Computed values

| formula | space group | case | theory | remark | result |
|---|---|---|---|---|---|
| beta-Mg2P2O7 | C2/m | interstitial H, in the growth that favours it most | r2SCAN with HSE06 band edges | - | defect formation energy at mid-gap 1.60 eV |
| BeO | - | B migration by the interstitial mechanism, wurtzite, charge +3 | RPA+ on r2SCAN's orbitals | r2SCAN's barrier changed by +0.32 eV from the smaller supercell to the larger, so it may not be converged in the cell's size; this method missed its lab check | energy barrier for migration in three dimensions 1.98 eV |
| ZnMgO₂ | R-3m, rhombohedral | point defect V_Mg, at the chemical potential limit most favorable to the defect | r2SCAN with HSE06 band edges | - | defect formation energy at mid-gap 1.26 eV |
| iron thiogallate (FeGa₂S₄) | P-3m1, trigonal | (0001) surface, S termination above Ga | r2SCAN+rVV10 | - | cleavage energy 16.9 meV Å⁻²; scalar surface stress ½ Tr f (positive if tensile) 0.1 N/m |
| lanthanum chromium oxide (LaCrO₃) | R-3c, rhombohedral | (10-14) surface, O termination above LaCrO | r2SCAN+U | - | γ_surf 1.5 J m⁻² |
| CuCaSb | P6₃/mmc, hexagonal | point defect Cu_Ca | HSE06 | - | (0/-) level relative to the valence band maximum 0.00 eV; (0/-) level's depth below the conduction band minimum 0.29 eV |
| lithium hexathiohypodiphosphate (Li₄P₂S₆) | P-3m1, trigonal | point defect As_S, Wyckoff 6i, at 0.23 0.77 0.24 in direct coordinates | r2SCAN with HSE06 band edges | - | zero-phonon line for electron capture in charge state 0 1.92 eV; d_FC (electron capture, initial charge state 0) 0.59 eV; avg. phonon energy (e⁻ capture at q = 0) 48 meV; lower bound on the HR factor for electron capture at charge 0 12.2; classical barrier for nonradiative electron capture in the 0 charge state 0.75 eV; peak photon energy emitted if electron capture by the 0 charge state is radiative 1.33 eV |
| Mg₂BaSb₂ | P-3m1, trigonal | point defect Sbᵢ | HSE06 | further charges may be stable | (3+/2+) level relative to the valence band maximum 0.23 eV; (3+/2+) level's depth below the conduction band minimum 1.13 eV; (2+/+) level relative to the valence band maximum 0.38 eV; (2+/+) level's depth below the conduction band minimum 0.98 eV; (+/0) level relative to the valence band maximum 0.96 eV; (+/0) level's depth below the conduction band minimum 0.41 eV |
| In₂ZnMg₃ | P4/mmm, tetragonal | (001) surface, half a layer of Mg termination above In | r2SCAN | - | scalar surface stress ½ Tr f (positive if tensile) 0.2 N/m |
| IrZrSi | Pnma, orthorhombic | (001) surface, Ir termination above Si | r2SCAN | - | γ_surf 2.5 J m⁻² |
| ScAl7N8 | Cm | (021) surface, ending in Al4N3 over N, from the bulk band edges | r2SCAN | - | EA 1.7 eV |
| CuAl2-type In₂Ag | - | - | r2SCAN | - | formation energy from the elements 0.0 eV atom⁻¹ |
| SnTi₂ | P6₃/mmc, hexagonal | (0001) surface, half a layer of Ti termination above TiSn | r2SCAN | - | scalar surface stress ½ Tr f (positive if tensile) 1.0 N/m |
| Ag₂La₂O₂TeSe | P4mm, tetragonal | point defect V_Te | r2SCAN with HSE06 band edges | - | zero-phonon line for electron capture in charge state +1 1.46 eV; d_FC (electron capture, initial charge state +1) 0.44 eV; avg. phonon energy (e⁻ capture at q = +1) 14 meV; lower bound on the HR factor for electron capture at charge +1 30.8; classical barrier for nonradiative electron capture in the +1 charge state 0.58 eV; peak photon energy emitted if electron capture by the +1 charge state is radiative 1.01 eV |
| Cr₂B₃ | Cmcm, orthorhombic | (131) surface, B termination above CrB₂ | r2SCAN | - | γ_surf 2.4 J m⁻² |
| TlMo6S8 | R-3 | (10-11) surface, ending in half a plane of Tl over S | r2SCAN | - | work function Φ 4.7 eV |
| MgCaSe₂ | R-3m, rhombohedral | point defect F_Se | r2SCAN with HSE06 band edges | - | ZPL (h⁺ capture at q = 0) 3.09 eV; relaxation energy for hole capture in charge state 0 0.86 eV; average phonon energy for hole capture in charge state 0 28 meV; Huang–Rhys factor (lower bound) for hole capture in the 0 charge state 30.6; classical hole capture barrier from the configuration coordinate diagram (initial charge 0) 1.43 eV; PL peak position for radiative hole capture by the 0 charge state 2.22 eV |
| CuNbTe2 | P21/m | (10-1) surface, ending in 2 Te over Nb | r2SCAN | - | work function Φ 4.6 eV |
| Pt2Mo-type Ni₂Mo | - | (011) surface, Ni termination above Mo | r2SCAN | - | γ_surf 3.0 J m⁻² |
| Zr₂ON₂ | P1, triclinic | point defect Al_Zr, Wyckoff position 1a (0.79, 0.32, 0.04) | r2SCAN with HSE06 band edges | - | number of unpaired electrons in the 0 charge state 1; number of unpaired electrons in the -1 charge state 0.00 |
| K₃GeO₃NH₂ | P-1, triclinic | (010) surface, K termination above H | r2SCAN | - | E − E_VBM of occupied surface states 0.29 eV; scalar surface stress ½ Tr f (positive if tensile) 0.0 N/m |
| Ba2PdO3 | Immm | (101) surface, ending in Ba over O | r2SCAN | - | scalar surface stress ½ Tr f (positive if tensile) 1.1 N/m |
| TbRbS₂ | R-3m, rhombohedral | (10-11) surface, half a layer of Rb termination above S, from the bulk band edges | r2SCAN+rVV10 | 4f levels left out | ionization energy 4.6 eV |
| Ba₅Si₈O₂₁ | C2/c, monoclinic | barium vacancy (V_Ba) diffusion, ion charge: 2, path: the easiest that leads in all three directions | r2SCAN on a learned potential's paths | - | E_m (3D) 2.57 eV |
| Nb₂Sr₄O₉ | P6₃/m, hexagonal | point defect La_Sr, 2b (0 0 0), allowed μ_i giving the lowest defect E_form | r2SCAN with HSE06 band edges | - | defect formation energy at mid-gap -1.23 eV |
| praseodymium indate (PrInO₃) | Pnma, orthorhombic | point defect Sn_In | DD-RSH-CAM | further charges may be stable; 4f levels left out | (+/-) level relative to the valence band maximum 4.92 eV; (+/-) level's depth below the conduction band minimum 0.33 eV |
| arsenic dioxide (AsO₂) | Pnma, orthorhombic | (101) surface, As termination above 2 O, from the bulk band edges | HSE06 | - | EA 3.0 eV |
| BiCaO₂F | P2₁/m, monoclinic | (10-1) surface, O termination above CaBi, from the bulk band edges | HSE06 | - | EA 2.0 eV |
| WCoLa₃O₆S₃ | P6₃/m, hexagonal | point defect V_W, at the chemical potential limit most favorable to the defect | r2SCAN with HSE06 band edges | - | defect formation energy at mid-gap 6.68 eV |
| BiGeTe3 | P-31m | (11-26) surface, ending in Te (out of BiGeTe3) over Ge0.5Te1.5 (out of BiGeTe3), BiGe0.5Te1.5 (out of BiGeTe3), BiGeTe2 (out of BiGeTe3) and BiGeTe3 | r2SCAN+rVV10 | - | Δz of surface Te (positive away from the slab center) -0.06 angstrom |
| Zn₅SeS₄ | I-4m2, tetragonal | point defect V_Se | r2SCAN with HSE06 band edges | - | number of unpaired electrons in the +2 charge state 0.00; number of unpaired electrons in the 0 charge state 0.00; number of unpaired electrons in the -1 charge state 1; number of unpaired electrons in the -2 charge state 0.00 |
| BaCo2(PO4)2 | R-3 | (0001) surface, ending in Co over 3 O | r2SCAN+U | - | γ_surf 1.0 J m⁻² |